Calculated properties

With rev-vdW-DF2//r2SCAN+rVV10, we obtain for the reaction Cl* + H* → HCl(g) (recombinative desorption; both atoms leave one Ge atom) with both atoms from the first of two neighbouring top atoms that aren't dimerised (GeH-Cl and GeH-H) on otherwise H-covered Ge(001)-2×1, strained by +1.5% in its plane (2.64 nm² cell) (remark: r2SCAN+rVV10 missed its lab check on barriers) an energy barrier of 1.68 eV and an activation energy of the reverse reaction starting from the adsorbed products of 0.67 eV. Calculations on an O atom (bonded to 1 In, 1 Ga and 1 Zn; to 1 In, 1 Ga and 2 Zn without the defect; 2.06 Å from the defect) at interstitial H (charge +1; as a hydroxyl; nearest metals In at 2.5 Å, Zn at 2.5 Å, Zn at 2.5 Å, Ga at 2.9 Å and In at 3.2 Å) in amorphous 1:1:2 indium-gallium-zinc oxide with LAK on r2SCAN geometries (remark: such values missed their lab check; a learned potential made the glass; the sign means little, as η is near 1) yield a ¹⁷O NMR quadrupolar coupling parameter C_Q of 4.08 MHz. With ωB97M-V//ωB97X-D3(BJ), we obtain for gaseous BH2(thf) (name: dihydrido(tetrahydrofuran)boron) (remark: not checked against measurements; the ion is at best metastable; a ground state's spin is unsure) an AEA to a weakly bound anionic complex of fragments of -0.47 eV. Calculations on a Mg atom (bonded to 4 C, and to 2 Ru of the surface) of intact adsorbed MgCp2 on bare RuAl(110) (coverage 1.00 per nm²) with RPBE ΔSCF on r2SCAN+rVV10 geometries (remark: its lab check passed, but had no case like this; partly dissociated, with a bond stretched by over 18%; its calibration, in a metal, may not carry over; at best metastable, as a reacted form is lower) yield a Mg 2p3/2 binding energy (referenced to the Fermi level, calibrated to one measured line) of 50.19 eV. Calculations on the gas-phase reaction HfMe4 + H2S → HfMe3(SH) + CH4 with PBE0-D3(BJ) (remark: not checked against measurements; the barrier from the reactants' complex may be much higher) yield a Δ‡H (one step, 298 K, from separated reactants) of 12.2 kJ/mol and an activation entropy at 298 K and 1 bar for a single step, relative to separated reactants of -142 J/(mol K). Calculations on an ordered monolayer of the thiol C6H6S (R-SH → RS* + ½ H2, R = phenyl) on bare Ta(110) with optB88-vdW on rev-vdW-DF2 geometries (remark: not checked against measurements; a small difference, which magnifies errors; at one density or more, a packing with broken molecules is lower, so the layer may not last) yield an incremental reaction energy per added molecule (3.72 → 4.35 nm⁻², negative if exothermic) of -3.0 eV. With RPBE//rev-vdW-DF2, we obtain for SiHF3* → SiHF2* + F* on the Si-terminated TaSi2(10-12) surface (remark: not checked against measurements) a reaction energy at infinite separation of the adsorbed species of 0.12 eV. Calculations on the reaction COOH* → CO* + OH* on Mo(110) with optB88-vdW//rev-vdW-DF2 (remark: not checked against measurements) yield a reaction energy at infinite separation of the adsorbed species of -1.26 eV. Calculations on an interstitial Cu atom in B4 C1 (Cm, No. 8) with DD-RSH-CAM (remark: a lower state may be missing; a further charge may be stable; this method missed its lab check) yield a highest stable charge q of 1 e and a minimum stable charge q_min of -1 e. With r2SCAN+rVV10//rev-vdW-DF2, we obtain for the elementary step *PO → *O + *P on Rh(111) (remark: not checked against measurements; the slab's lower magnetic state isn't used) a reaction energy at infinite separation of the adsorbed species of 0.17 eV. Calculations on a substrate-free Hf0.5Zr0.5O2 film 3 cation layers thick, cut parallel to the (101) plane of the tetragonal P42/nmc crystal (indexed on a 3.6 × 3.6 × 5.2 Å cell, Hf and Zr in alternate planes, in-plane lattice relaxed, with areas as cut, bare) with r2SCAN+rVV10 (remark: not checked against measurements; the film left that phase as it relaxed, and what it became depends on the search) yield a separation of cation layers 1 and 2 (layer 1 outermost, mean of the two faces) of 3.030 Å. Calculations on the IDB*-type inversion domain boundary on the (10-10) plane of S1 Zn1 (P63mc, No. 186) (after a lateral shift from the ideal structure) with HSE06 on r2SCAN geometries (remark: not checked against measurements) yield a fault energy per unit area of 146 mJ/m². Calculations on the H + H system (two neutral atoms in free space) (screened-to-unscreened ratio of the internuclear potential, for the lowest state found) with scalar-relativistic r2SCAN (remark: not checked against measurements) yield a ratio of the interatomic potential to the unscreened nuclear Coulomb repulsion at 0.05 Å of 0.823, a ratio of the interatomic potential to the unscreened nuclear Coulomb repulsion at 0.07 Å of 0.755, a ratio of the interatomic potential to the unscreened nuclear Coulomb repulsion at 0.1 Å of 0.658, a ratio of the interatomic potential to the unscreened nuclear Coulomb repulsion at 0.125 Å of 0.582, a ratio of the interatomic potential to the unscreened nuclear Coulomb repulsion at 0.15 Å of 0.510 and a ratio of the interatomic potential to the unscreened nuclear Coulomb repulsion at 0.2 Å of 0.381. Calculations on an interstitial Ru atom in Mo1 N1 (Pnma, No. 62) with PBEsol on r2SCAN geometries (remark: not checked against measurements; the perfect host can distort, which makes this less sure) yield a heat of solution of Ru from bulk ruthenium of 6.92 eV. Calculations on an O atom (bonded to 1 H at 0.96 Å and 1 Si at 1.60 Å with an angle of 121°; 7.5 Å into the amorphous SiO2 from the interface) in a stack of Si(001)–SiO2 interface model 4 with PBEsol ΔSCF on HSE06 geometries (remark: atoms' shifts narrowly missed their lab check; one small model of the interface) yield an E_B − ⟨E_B⟩ for O 1s (average taken inside the amorphous SiO2) of -0.01 eV, an initial-state component of the oxygen 1s chemical shift from the mean peak position inside the amorphous SiO2 of -0.43 eV and an O 1s final-state shift vs. the mean BE inside the a-SiO2 layer of 0.42 eV. With PBE0-D3(BJ)//ωB97X-D3(BJ), we obtain for the gas-phase dissociative ionization e⁻ + AsH(vinyl) → As(vinyl) + H⁺ + 2 e⁻ (remark: not checked against measurements) a thermodynamic threshold energy at 0 K of 16.49 eV.